DFT results

Compound & Symmetry & Case & Functional & Remark & Electron affinity E_ea calculated with a semilocal XC functional [eV] & Semi-local DFT ionization potential (IP) [eV] \\
\hline
HoSbO₄ & P1̄, no. 2 & (001) face & r2SCAN+rVV10 & 4f levels left out & 2.83 & 6.12 \\
GdLuGaAlO₆ & P2₁, no. 4 & (100) face & r2SCAN meta-GGA & a learned potential puts a cut that couldn't be used 0.15 J/m² lower & 1.39 & 6.57 \\
ordered K₀.₂₅Na₀.₇₅GaTe₂ & P422, no. 89 & (100) face & r2SCAN+rVV10 & - & 4.96 & 5.53 \\
Al₄B₆O₁₅ & P2₁, no. 4 & (001) face & r2SCAN+rVV10 & - & 3.55 & 9.22 \\
In3AlAs4 & P-43m & (110) surface & r2SCAN+rVV10 & - & 4.34 & 5.26 \\
PtBr₂F₂ & C2/c, no. 15 & (100) face & r2SCAN+rVV10 & - & 5.69 & 7.27 \\
AlTe & P6̄m2, no. 187 & (0001) face & r2SCAN+rVV10 & - & 3.70 & 4.59 \\